Simulation summary

[r2SCAN] Al3MgRh2 (Cmcm): real part of the relative permittivity at 633 nm = -4.5, Im(ε) at 633 nm = 6.5
[r2SCAN+rVV10] BiLa4STe2 (P2/m): real part of the relative permittivity at 633 nm = 4.6, Im(ε) at 633 nm = 4.4
[r2SCAN] Sc3Pd2Al3Si (P-62m): real part of the relative permittivity at 633 nm = -3.5, Im(ε) at 633 nm = 21
[r2SCAN+rVV10] AsGeTe3 (P21/m): real part of the relative permittivity at 633 nm = 14, Im(ε) at 633 nm = 30